Calculated properties

amorphous oxide of In and Ga in the atomic ratio 1:5, O atom (bonded to 1 In and 2 Ga; to 1 In and 3 Ga without the defect; 2.88 Å from the defect) at interstitial H (charge +1; as a hydroxyl; nearest metals Ga at 2.5 Å, In at 2.6 Å, Ga at 2.6 Å, Ga at 2.7 Å and In at 2.8 Å)
functional: LAK on r2SCAN geometries
remark: such values missed their lab check; a learned potential made the glass
oxygen-17 quadrupolar coupling C_Q: 3.42 MHz

Mn at the coincidence interface of Ir(111) with two sheets of graphene, one solute atom per 0.83 nm², matched at 13:16 surface cells, rotated by 13.9°, graphene strained by -0.5% and -0.5%
functional: r2SCAN+rVV10
remark: not checked against measurements; an idealized interface, with no sites tried inside the graphene
ΔE_seg^s, bulk Ir substitutional site → Ir fracture surface (negative if segregation is favored): -0.36 eV